CaMgSi2P4 in C2, monoclinic; r2SCAN+rVV10; formation energy per atom -0.61 eV per atom
BaNb5O8 in P4/m; r2SCAN meta-GGA; formation energy per atom -2.72 eV per atom
BiTa2TeSe3 in R3m, rhombohedral; r2SCAN+rVV10; formation energy per atom -0.66 eV per atom
Zr3Ni20P6 in Fm-3m, cubic; r2SCAN meta-GGA; formation energy per atom -0.58 eV per atom
CoF3 in C2/c, monoclinic; r2SCAN+U; formation energy per atom -2.13 eV per atom [observed: CoF3 (R-3c): formation enthalpy = -185 kcal/mol (298 K)]
Zr2TcAg in Fm-3m, cubic; DFT (PBE); formation energy per atom -0.19 eV per atom
YOs2B2 in Fddd, orthorhombic; r2SCAN meta-GGA; formation energy per atom -0.54 eV per atom
AgO in P42/mmc, tetragonal; HSE06 hybrid DFT; formation energy per atom 0.19 eV per atom [observed: Ag2O2 (P21/c): formation enthalpy = -24.3 kJ/mol (single crystal, 298 K)]